First-principles data

[RPBE] 2H-WS2 [P63/mmc], N on S's site next to a vacancy of W, 2H polytype, at the measured lattice, charge 0, Cs symmetry: d(N–S) at the defect = 1.827 Å